Calculations on the Σ57 (558)[1-10] symmetric tilt grain boundary in bcc Nb with PBEsol + Landauer transport (remark: the same calculation in r2SCAN missed its lab check) yield a specific resistance (resistance × area) of 0.488 fΩ m², a 1 − T̄ (T̄ = mean electron transmission probability) of 48.0 % and a Landauer conductance per unit area of 0.9855 ×10¹⁵ S/m².
With harmonic transition-state theory on RPBE//rev-vdW-DF2, we obtain for BH* dissociation to B* and H* on the Ni(111) surface a log10(k1/s⁻¹), forward step, T = 200 °C of 4.5, a log10(k1/s⁻¹), forward step, T = 300 °C of 6.1, a log10(k1/s⁻¹), forward step, T = 400 °C of 7.2 and a log10(k_rev/s⁻¹) at 300 °C, per site at unit coverages of 10.7.
With ωB97M-V//ωB97X-D3(BJ), we obtain for the gas-phase dissociation HfMe3⁻ → HfMe2 + CH3⁻ (remark: not checked against measurements; the spin-orbit correction may lower a closed shell slightly too much) an energy change on dissociation at 0 K of 3.42 eV.
With r2SCAN+rVV10, we obtain for an adatom of Au on free-standing monolayer GeS (puckered) (remark: not checked against measurements) a ΔHf(q = 0) vs fcc Au of 1.88 eV.
With r2SCAN meta-GGA, we obtain for O vacancy decorated with 2 H atoms near the amorphous Al2O3/amorphous InGaZn4O7 interface (at a depth of 0.7 Å in amorphous Al2O3 from interface 1) (remark: one site in one model; includes a wider rearrangement of the stack; a lower structure may be missing; the passivant doesn't stay bonded at the defect; not checked against measurements) a binding energy of 2 H relative to free atoms (positive = bound), with the Fermi level at the valence band maximum of amorphous InGaZn4O7 of 8.56 eV, a binding energy against dissociation into 2 free H atoms (positive = bound), at EF = EV + Eg/2 of amorphous InGaZn4O7 of 7.24 eV and an energy required to remove 2 H as free atoms, with EF at the CBM of amorphous InGaZn4O7 of 5.92 eV.
With r2SCAN meta-GGA, we obtain for a Zn atom (bonded to 5 O; 3.31 Å from the defect) at an O vacancy (charge +2; the missing O was bonded to 1 In, 1 Ga and 1 Zn; nearest metals Zn at 2.0 Å, Ga at 2.3 Å, In at 2.5 Å, Ga at 3.1 Å and Ga at 3.3 Å) in amorphous InGaZnO4 (remark: such values missed their lab check; a learned potential made the glass) a ⁶⁷Zn quadrupole coupling constant (C_Q) of -21.5 MHz and an electric-field-gradient (EFG) asymmetry η of 0.27.
Calculations on solid Zn(phen)(acac)2 (molecular crystal, space group Pbcn, 4 formula units per primitive cell) with rev-vdW-DF2 (remark: this method missed its lab check on differences between like compounds; this functional's sublimation energies depend on the pseudopotentials) yield a magnitude of the static lattice energy (vibrations neglected) of 193.8 kJ mol⁻¹, a Δ_subH at 298 K (approximated by static Δ_subE − 2RT) of 188.8 kJ mol⁻¹, an intermolecular cohesive energy (molecules fixed in their crystal conformation) of 210.1 kJ mol⁻¹ and a conformational energy change from the in-crystal to the relaxed gas-phase geometry of -16.3 kJ mol⁻¹.
With rev-vdW-DF2, we obtain for CH3NH2* on ScSi(010) (Sc/Si termination, cell with c < a < b) (remark: the program warned about an electronic state) a smallest bond length between N of the adsorbate and Sc of the surface of 2.33 angstrom, an intramolecular C–H bond length of the adsorbed species of 1.10 angstrom, an intramolecular C–N bond length of the adsorbed species of 1.48 angstrom and an intramolecular N–H bond length of the adsorbed species of 1.03 angstrom.
With PW6B95-D3(BJ)//ωB97X-D3(BJ), we obtain for the gas-phase reaction HCl + Si(CH3)(OSiH3)3 → CH4 + SiCl(OSiH3)3 (second reactant: a molecular model of a methyl; surface modeled: a low-k organosilicate) (remark: not checked against measurements) a reaction enthalpy ΔHr (298 K) of -92.7 kJ mol⁻¹.
With harmonic transition-state theory on r2SCAN+rVV10//rev-vdW-DF2, we obtain for the reaction CH2C(O)CHC(CH2)O* → CH2C(O)CHC(CH)O* + H* on Rh(111) precovered with 3.0 I per nm² (1.01 nm² cell) (remark: the same calculation in rev-vdW-DF2 missed its lab check on clean surfaces' barriers; the slab's lower magnetic state isn't used) a log10(k1/s⁻¹), forward step, T = 200 °C of 2.4, a log10(k1/s⁻¹), forward step, T = 300 °C of 4.4, a log10(k1/s⁻¹), forward step, T = 400 °C of 5.8 and a log10(k_rev/s⁻¹) at 300 °C, per site at unit coverages of 6.8.
With PBEsol on HSE06 geometries, we obtain for a nearest-neighbor S(Si)–Al(Si) pair in Si (charge 0, spin 1/2, about Cs symmetry, nucleus: Si with 4 Si at 2.35 to 2.36 Å, 5.78 Å from the atom with the most spin) a Voronoi spin population of the atom of 0.013 electrons.
With ωB97M-V//ωB97X-D3(BJ), we obtain for the gas-phase abstraction Ni(EtCp)2 + H → Ni(cyclo[C(CHCH3)CHCHCHCH])(EtCp) + H2 (remark: this method missed its lab check on activation energies) a H(TS) − H(separated reactants) at 298 K on the doublet (S = 1/2) surface of 58.9 kJ mol⁻¹.
With PBEsol (partly with r2SCAN force constants) + T-matrix and Boltzmann transport, we obtain for C(O) in ZnO (charge q = 0, 2S = 2, n_def = 1×10²⁰ cm⁻³) (remark: the same calculation in r2SCAN missed its lab check; leaves out scattering by the defect's spin or reorientation; the change in the bonds probably reaches beyond the atoms calculated; from a small supercell, whose images affect the defect strongly) an average phonon-defect scattering rate at 1.5 THz due to force-constant changes only of 4.4 ns⁻¹, an average phonon-defect scattering rate at 2 THz due to force-constant changes only of 15 ns⁻¹, an average phonon-defect scattering rate at 3 THz due to force-constant changes only of 24 ns⁻¹ and an average phonon-defect scattering rate at 4 THz due to force-constant changes only of 18 ns⁻¹.
Calculations on the anatase polymorph of TiO2 ((001) thin film, in-plane strain 50% of that for lattice matching to SrVO3, film space group I41/amd) with DFT (PBEsol) (remark: not checked against measurements) yield a lowest Γ-point optical phonon frequency (24-atom cell, no LO-TO splitting) of 67 cm^-1 and a maximum optical phonon frequency at Γ (24-atom cell, LO–TO splitting neglected) of 797 cm^-1.
With RPBE//rev-vdW-DF2, we obtain for cleavage of iodine from surface-bound SiH3I, with SiH3 and I both staying adsorbed, on C54-TiSi2(111) terminated by silicon (remark: a pose with a barely broken bond is lower; it probably has a faster way to split; the reactant is unbound in this method, so this means little) an energy barrier for the surface reaction from the adsorbed initial state of 0.42 eV.
Calculations on an O vacancy near the interface of orthorhombic Hf0.5Zr0.5O2(100) on amorphous Al2O3 (0.0 Å into the amorphous Al2O3 from interface 1, total charge +1, reaction: H in the O vacancy → the vacancy + H on a nearby anion) with r2SCAN meta-GGA (remark: one path at one site in one model; the products have a lower arrangement; only H's modes are counted; not checked against measurements) yield a ΔE_ZPE‡ (forward, H) of -0.069 eV, a ΔZPE of the forward barrier for D of -0.049 eV, a ΔE_ZPE,rev (H) of -0.128 eV, a zero-point vibrational energy correction to the reverse activation barrier, deuterium isotope of -0.090 eV, a zero-point vibrational energy (ZPVE) correction to the energy of reaction, with H of 0.059 eV and a zero-point energy correction to the reaction energy, with deuterium of 0.041 eV.
Calculations on interstitial Cu in zinc-blende AlAs (F-43m) with r2SCAN meta-GGA yield a Bader charge of the Cu atom in charge state +1 of 0.21 e, a Bader charge of the Cu atom in charge state 0 of -0.33 e and a Bader charge of the Cu atom in charge state -1 of -0.85 e.
Calculations on pseudomorphic Ag on Os(0001) (3 monolayers) with r2SCAN+rVV10 yield a vacuum level relative to the Fermi level of 4.73 eV, a nearest-neighbor distance from the first layer to substrate Os of 2.90 angstrom, a Bader charge q per atom, first atomic layer of 0.01 e, an absolute Hirshfeld spin moment per atom of the top layer of 0.00 μB and a d-band center of the top layer relative to the Fermi level of -4.57 eV.
Calculations on gaseous OsOCl3 (name: trichlorooxoosmium) with ωB97X-D3(BJ) yield a widest Cl–Os–O angle of 119 deg.
With PBE0-D3(BJ)//ωB97X-D3(BJ), we obtain for the gas-phase proton-transfer reaction SiCl4 + N2H4 → SiCl3NHNH2 + HCl (remark: the same calculation in ωB97M-V missed its lab check on activation energies) an enthalpy of the singlet transition state relative to the separated reactants at 298 K of 47.7 kJ mol⁻¹.
With transition-state theory on rev-vdW-DF2//r2SCAN+rVV10, we obtain for tetrakis(dimethylamido)hafnium adsorbed on a full inhibitor layer of butylphosphonic acid (bound by BuPO3H2 → PC4H10O3* + ½ H2; 5.6 per nm²) on clean TiN(100) (1.78 nm² periodic slab, gas held at 10 Pa) (remark: not checked against measurements; its electronic state is in doubt; with estimated vibrations) a log10 of the fractional coverage of physisorbed or chemisorbed intact molecules in equilibrium with the gas at 250 °C, not counting reactions of -11.5.
Calculations on gaseous PhCN⁺ (doublet, cation of: benzonitrile) with ωB97X-D3(BJ) yield a distance between bonded carbon and nitrogen atoms of 1.160 angstrom, a minimum bond length d_min(C–C) of 1.370 angstrom, a longest C–C bond distance of 1.440 angstrom and a distance between bonded carbon and hydrogen atoms of 1.093 angstrom.
Calculations on a NH overlayer on the Al-terminated (110) face of γ-TiAl (in-plane cell area 1.37 nm²) with optB88-vdW//rev-vdW-DF2 (remark: not checked against measurements) yield a mean energy of formation per adsorbate from NH3(g) and H2(g) at 0.7 per nm² of -1.16 eV, a mean energy of formation per adsorbate from NH3(g) and H2(g) at 2.2 per nm² of -1.17 eV, a mean energy of formation per adsorbate from NH3(g) and H2(g) at 4.4 per nm² of -1.17 eV, a mean energy of formation per adsorbate from NH3(g) and H2(g) at 6.6 per nm² of -1.12 eV and a mean energy of formation per adsorbate from NH3(g) and H2(g) at 8.8 per nm² of -1.08 eV.
With r2SCAN-D4//ωB97X-D3(BJ), we obtain for the gas-phase ion-pair formation e⁻ + FeCpCl(CO)2 → FeCl(CO)2⁺ + Cp⁻ + e⁻ (remark: not checked against measurements) a minimum energy thermochemically required for the reaction at 0 K of 9.64 eV.